First-principles data

[PW6B95-D3(BJ)//ωB97X-D3(BJ)] the gas-phase protolysis IrF6 + CH3OH → Ir(CH3O)F5 + HF (remark: the same calculation in ωB97M-V missed its lab check on activation energies; strong spin-orbit coupling is left out): activation enthalpy at 298 K (from separated reactants, quartet path) = 84.4 kJ/mol
[ωB97X-D3(BJ)] the gas-phase insertion Pt(CH3)2(cod) + SiCl2 → Pt(SiCl2CH3)(CH3)(cod), cod: 1,5-cyclooctadiene: Pt-C distance (broken bond, in the product) = 3.62 Å, Pt-C Mayer bond order (broken bond, in the product) = 0.00, Pt-Si distance (new bond in the product) = 2.29 Å, Pt-Si Mayer bond order (new bond in the product) = 0.91, Si-C distance (new bond in the product) = 1.86 Å, Si-C Mayer bond order (new bond in the product) = 1.17